Calculated properties

With vdW-DF2, we obtain for hexagonal AuCNb2 [#194] (+2% biaxial strain in the (11-20) plane) a DOS within ~0.2 eV of E_F of 0.564 states/eV per atom.

With DFT-r2SCAN, we obtain for tetragonal AgNi2Sb [#123] a DOS within ~0.2 eV of E_F of 0.613 states/eV per atom and an avg. Fermi velocity v_F of 4.695 10⁵ m/s.

With DFT-PBEsol, we obtain for cubic AlIr2Nb [#225] a DOS within ~0.2 eV of E_F of 1.434 states/eV per atom and an avg. Fermi velocity v_F of 2.305 10⁵ m/s.

With HLE17, we obtain for monoclinic NbTe2 [#12] (-1.5% biaxial strain in the (100) plane) a DOS within ~0.2 eV of E_F of 0.472 states/eV per atom.

Calculations on tetragonal AgAu2Sb [#123] with DFT-HSE06 yield a DOS within ~0.2 eV of E_F of 0.272 states/eV per atom and an avg. Fermi velocity v_F of 11.82 10⁵ m/s.

With WC, we obtain for trigonal CuNi [#156] (at 8 GPa) a DOS within ~0.2 eV of E_F of 1.114 states/eV per atom, an avg. Fermi velocity v_F of 2.546 10⁵ m/s, a spin polarisation of the electronic states near the Fermi level of -58.07 % and a highest spin magnetic moment among all atomic sites of 0.412 Bohr magnetons.

With r2SCAN+rVV10, we obtain for Zn2SnC2 [Imm2] a DOS within ~0.2 eV of E_F of 0.276 states/eV per atom.

With DFT-r2SCAN, we obtain for HfPt [Pmma] a DOS within ~0.2 eV of E_F of 0.643 states/eV per atom and an avg. Fermi velocity v_F of 4.571 10⁵ m/s.

Calculations on L12 Pt3Y [#221] with DFT-r2SCAN yield a DOS within ~0.2 eV of E_F of 0.702 states/eV per atom.

With DFT-PBEsol, we obtain for rhombohedral Hf2Mo3Nb [#166] a DOS within ~0.2 eV of E_F of 0.598 states/eV per atom.

Calculations on tetragonal Ga2Ir2La [#139] with rev-vdW-DF2 yield a DOS within ~0.2 eV of E_F of 0.454 states/eV per atom.

Calculations on cubic InMgNiPt [#216] (-1% uniaxial strain along [111]) with PBEsol+SOC yield a DOS within ~0.2 eV of E_F of 0.514 states/eV per atom and an avg. Fermi velocity v_F of 6.495 10⁵ m/s.

With DFT (LDA), we obtain for tetragonal Cu2Te [#129] a DOS within ~0.2 eV of E_F of 0.280 states/eV per atom.

Calculations on cubic NiTa7 [#229] (+2.25% biaxial strain in the (110) plane) with DFT (LDA) yield a DOS within ~0.2 eV of E_F of 1.029 states/eV per atom.

With DFT-PBEsol, we obtain for tetragonal Fe2SiZn [#123] a DOS within ~0.2 eV of E_F of 0.903 states/eV per atom, an avg. Fermi velocity v_F of 2.815 10⁵ m/s, a spin polarisation of the electronic states near the Fermi level of -66.03 %, a highest spin magnetic moment among all atomic sites of 0.711 Bohr magnetons, a magnetocrystalline anisotropy K per atom (K > 0 for an easy axis) of 0.029 meV/atom and a uniaxial magnetocrystalline anisotropy constant K_u (positive for easy axis) of 0.424 MJ/m³.

With DFT-HSE06, we obtain for hexagonal FePdS2 [#187] (at 16 GPa) a DOS within ~0.2 eV of E_F of 0.280 states/eV per atom.